reaction Sc(N(CH3)2)3* + H* → Sc(N(CH3)2)2* + HN(CH3)2* on Sc/Si-terminated ScSi(010) (axes c < a < b); rev-vdW-DF2 (remark: the saddle is only one stage's, and another may be higher; DFT didn't follow the whole path); stretched Sc-N bond length in the TS geometry (bond breaking) 3.33 Å; N–H distance in the transition state, forming bond 1.05 Å; rigid-slab imaginary frequency at the first-order saddle point, given as a positive number 79 cm⁻¹; net QTAIM charge on the adsorbate in the transition state -0.33 e; ZPE(TS) − ZPE(reactant state) 0.17 eV